orthorhombic V2NaO5 (Pmn21, orthorhombic) | r2SCAN | maximum local spin moment: 0.880 Bohr magnetons
orthorhombic Ti2NbSi6 (C222, orthorhombic) | MACE-MPA-0 (machine-learned potential) | enthalpy of formation: -0.6 eV atom⁻¹